DFT results

Q: What does r2SCAN+rVV10 give for GdBi16CrGe14Te48 in P31m?
A: The formation energy from the elements is -0.22 eV/atom.

Task: estimate the r2SCAN+rVV10 result for monoclinic Sn2SiS4 in P21/c.
Answer: formation energy from the elements -0.61 eV/atom

Task: estimate the r2SCAN+rVV10 result for monoclinic Ca4GeSeS4 in P21/m.
Answer: net magnetization 0.00 μB/atom

Task: estimate the r2SCAN+U result for monoclinic Ni3Ge3V2O12 in C2/m.
Answer: mass per unit volume 5.50 g/cm^3 and decomposition energy ΔE_d (compound minus competing phases) 23 meV/atom

Q: What does DFT (r2SCAN) give for a tetragonal AlTi5GeSi8(001) slab in I41/a?
A: The r²SCAN adsorption energy E_ads of molecularly adsorbed N2 is -0.42 eV.

Q: What does DFT (r2SCAN) give for RuPt4 in R-3m?
A: The modulus of rigidity is 72 GPa and the tensile modulus is 199 GPa.

Task: estimate the DFT (r2SCAN) result for triclinic V13S16 in P-1.
Answer: net magnetization 0.00 μB/atom

Task: estimate the DFT (r2SCAN) result for a trigonal Cu3LaAs2(01-13) slab in P-3m1.
Answer: work function φ 4.13 eV